Computed values

EuCuSeF (P4/nmm), U: 5, valence: 2
functional: r2SCAN+U, with Eu²⁺ and U = 5 eV
position of the highest occupied 4f level (r2SCAN+U): -0.8 eV
r2SCAN+U energy of the lowest unoccupied 4f state: 9.9 eV